DFT results

Calculations on a hydrogen-on-oxygen substitution in indium gallium zinc oxide in #160 (ordered crystal model, O site in a 1 Ga/3 Zn coordination shell, defect charge q = +1, N$_{def}$ = 1×10^20 cm^-3, phonon-electron scattering omitted) with PBEsol (partly with r2SCAN force constants) + T-matrix and Boltzmann transport (remark: the same calculation in r2SCAN missed its lab check on dopants that give free carriers; the defect's scattering is probably a little low; the real, disordered material conducts heat much less well) yield a mode-averaged phonon-defect scattering rate at ν = 0.5 THz of 0.0081 ns⁻¹, a mode-averaged phonon-defect scattering rate at ν = 1 THz of 0.19 ns⁻¹ and a mode-averaged phonon-defect scattering rate at ν = 1.5 THz of 1.7 ns⁻¹.